Simulation summary

Crystal & Space group & System & Theory & Distance from the Cr atom to its nearest neighbour, O (charge 0) [Å] & Displacement of the Cr atom from the lattice site (charge 0) [Å] & Distance from the Cr atom to its nearest neighbour, O (charge -1) [Å] & Displacement of the Cr atom from the lattice site (charge -1) [Å] & Distance from the Cr atom to its nearest neighbour, O (charge -2) [Å] & Displacement of the Cr atom from the lattice site (charge -2) [Å] \\
\hline
rhombohedral YOF & R-3m & Cr on Y's site & HSE06 & 1.88 & 0.45 & 1.97 & 0.75 & 1.97 & 0.92 \\